According to r2SCAN+SOC, Cd_Li in BaLi2Mg2Si2 (R-3m, rhombohedral) (1-in-14 replacement) has a N(E) within ~0.4 eV of E_F of 0.137 states/eV per atom.
At the r2SCAN meta-GGA level, neutral Vac_Cu (next to 8 Cu and 2 Si) in CaCu11Si (P-1, triclinic) (26-atom supercell) shows a N(E) within ~0.4 eV of E_F of 0.321 states/eV per atom.
According to r2SCAN meta-GGA, La_U (12-fold site) in As3Cu2OU2 (P4/nmm, tetragonal) (25% La-doped) has a N(E) within ~0.4 eV of E_F of 0.479 states/eV per atom, a spin polarisation near the Fermi level of 74.89 %, a total spin magnetic moment of the cell of 6.25 Bohr magnetons and a maximum spin magnetic moment on a single atom of 2.127 Bohr magnetons.
At the HSE06 hybrid DFT level, neutral Ga_Sn in GaSn2Y6 (P-62m, hexagonal) (27-atom supercell) shows a N(E) within ~0.4 eV of E_F of 0.970 states/eV per atom.
At the WC level, Bi2GaTa3Zr3 (P-62m, hexagonal) (remark: doubtful: the cell's symmetry or starting geometry may have kept it from a lower structure) shows a N(E) within ~0.4 eV of E_F of 0.934 states/eV per atom.
According to OFR2, K_Ba (site 1 of 2) in Ba3O9Ru2Sc (P-3m1, trigonal) (1-in-6 replacement) has a N(E) within ~0.4 eV of E_F of 0.462 states/eV per atom, a total spin magnetic moment of the cell of 0.000 Bohr magnetons and a maximum spin magnetic moment on a single atom of 1.338 Bohr magnetons.
According to r2SCAN meta-GGA, Nb4AlC3 (P63/mmc) has a N(E) within ~0.4 eV of E_F of 0.307 states/eV per atom.
At the HSE06 hybrid DFT level, Sb_Ge (site 2 of 3) in Ge4InPd3Sr2 (C222, orthorhombic) (1-in-12 replacement) shows a N(E) within ~0.4 eV of E_F of 0.350 states/eV per atom.